When an In atom (bonded to 6 O; 3.65 Å from the defect) at an O vacancy holding one H (charge +1; as H on metal; the missing O was bonded to 2 In and 1 Ga; nearest metals In at 2.1 Å, In at 2.3 Å, Ga at 2.7 Å, Zn at 3.0 Å and Ga at 3.2 Å) in amorphous In-Ga-Zn oxide (In:Ga:Zn = 2:1:3) is calculated with LAK on r2SCAN geometries (remark: such values missed their lab check, which had only other elements; a learned potential made the glass; includes a lasting rearrangement of the glass), the C_Q(¹¹⁵In) is 148 MHz.